removal of one iodine atom from an isolated WOI molecule to leave WO by CCSD(T)//ωB97X-D3(BJ) (remark: not checked against measurements; some of this molecule's thresholds have a large triples correction; a ground state's spin is unsure) → 0 K bond dissociation energy 2.95 eV
gas-phase dissociation SiI(NMe2) → SiI + NMe2 by CCSD(T)//ωB97X-D3(BJ) (remark: not checked against measurements) → 0 K bond dissociation energy 3.94 eV
the gas-phase dissociation ZnEt(OtBu) → ZnEt + OtBu by PBE0-D3(BJ)//ωB97X-D3(BJ) (remark: not checked against measurements) → 0 K bond dissociation energy 3.59 eV
gas-phase dissociation TeEtF → TeF + C2H5 by B2GP-PLYP-D3(BJ)//ωB97X-D3(BJ) (remark: not checked against measurements) → 0 K bond dissociation energy 2.19 eV
the gas-phase dissociation TaOBr → TaO + Br by r2SCAN-D4//ωB97X-D3(BJ) (remark: not checked against measurements; a ground state's spin is unsure) → 0 K bond dissociation energy 4.03 eV
the gas-phase dissociation In(NCO)3 → In(NCO)2 + NCO by PBE0-D3(BJ)//ωB97X-D3(BJ) (remark: not checked against measurements) → 0 K bond dissociation energy 3.43 eV
removal of one iodine atom from an isolated SiH₂BrI molecule to leave SiH₂Br by PBE0-D3(BJ)//ωB97X-D3(BJ) (remark: not checked against measurements) → 0 K bond dissociation energy 3.10 eV
the gas-phase dissociation AlH(OH)2 → Al(OH)2 + H by B2GP-PLYP-D3(BJ)//ωB97X-D3(BJ) (remark: not checked against measurements) → 0 K bond dissociation energy 3.58 eV
gas-phase dissociation SiMeBr2 → SiMeBr + Br by PBE0-D3(BJ)//ωB97X-D3(BJ) (remark: not checked against measurements) → 0 K bond dissociation energy 2.86 eV
removal of one oxygen atom from an isolated SnOBr₂ molecule to leave SnBr₂ by B2GP-PLYP-D3(BJ)//ωB97X-D3(BJ) (remark: not checked against measurements) → 0 K bond dissociation energy 2.38 eV
the gas-phase dissociation HtBu-amd → (CH3)2CNC(CH3)NHC(CH3)3 + CH3, parent molecule: N,N'-di-tert-butylacetamidine by B2GP-PLYP-D3(BJ)//ωB97X-D3(BJ) (remark: not checked against measurements) → 0 K bond dissociation energy 3.10 eV
gas-phase dissociation CrO2H(OiPr) → CrO2(OiPr) + H by B2GP-PLYP-D3(BJ)//ωB97X-D3(BJ) (remark: not checked against measurements; the double hybrid and the other functionals disagree; spin-contaminated) → 0 K bond dissociation energy 4.73 eV
removal of one chlorine atom from an isolated LaCl₃(PH₃) molecule to leave LaCl₂(PH₃) by PBE0-D3(BJ)//ωB97X-D3(BJ) (remark: not checked against measurements) → 0 K bond dissociation energy 5.34 eV
TiCl₂(OH)₂(g) dissociating to TiCl₂(OH)(g) and OH(g) by B2GP-PLYP-D3(BJ)//ωB97X-D3(BJ) (remark: not checked against measurements) → 0 K bond dissociation energy 4.47 eV
the gas-phase dissociation LaF2 → LaF + F by CCSD(T)//ωB97X-D3(BJ) (remark: not checked against measurements) → 0 K bond dissociation energy 6.56 eV
removal of one chlorine atom from an isolated ZrClBr₃ molecule to leave ZrBr₃ by CCSD(T)//ωB97X-D3(BJ) (remark: not checked against measurements) → 0 K bond dissociation energy 4.87 eV
removal of one hydrogen atom from an isolated CHFI molecule to leave CFI by CCSD(T)//ωB97X-D3(BJ) (remark: not checked against measurements) → 0 K bond dissociation energy 3.30 eV
the gas-phase dissociation P(tBu)Cl2 → P(tBu)Cl + Cl by CCSD(T)//ωB97X-D3(BJ) (remark: not checked against measurements) → 0 K bond dissociation energy 3.45 eV
gas-phase dissociation Si(tBu)F3 → SiF3 + tBu by r2SCAN-D4//ωB97X-D3(BJ) (remark: not checked against measurements) → 0 K bond dissociation energy 3.53 eV
gas-phase dissociation Se(tBu)Cl → SeCl + tBu by PBE0-D3(BJ)//ωB97X-D3(BJ) (remark: not checked against measurements) → 0 K bond dissociation energy 2.42 eV
the gas-phase dissociation NiF(acac) → Ni(acac) + F, acac: acetylacetonato by PBE0-D3(BJ)//ωB97X-D3(BJ) (remark: not checked against measurements) → 0 K bond dissociation energy 4.60 eV
W(CO)₅(OH₂)(g) dissociating to W(CO)₅(g) and H₂O(g) by PBE0-D3(BJ)//ωB97X-D3(BJ) (remark: not checked against measurements) → 0 K bond dissociation energy 0.89 eV
gas-phase dissociation Rh(hfac)(C2H4) → Rh(hfac) + C2H4, hfac: hexafluoroacetylacetonato by PBE0-D3(BJ)//ωB97X-D3(BJ) (remark: not checked against measurements; a ground state's spin is unsure) → 0 K bond dissociation energy 1.85 eV
the gas-phase dissociation Rh(CO)(PMe3) → Rh(CO) + PMe3 by B2GP-PLYP-D3(BJ)//ωB97X-D3(BJ) (remark: not checked against measurements) → 0 K bond dissociation energy 1.99 eV